Calculated properties

compound; symmetry; system; method; remark; κph at T = 200 K [W/mK]; κph at T = 400 K [W/mK]; κph at T = 600 K [W/mK]
4H-CSi; P6_3mc; substitutional S on the C site, 4H phase, 1×10²⁰ cm⁻³ defects on C h sites, charge state +2, without free-carrier scattering, orientationally averaged; r²SCAN + T-matrix and Boltzmann transport; "this method missed its lab check on dopants that give free carriers; the defect's scattering is probably a little low"; 550; 192; 121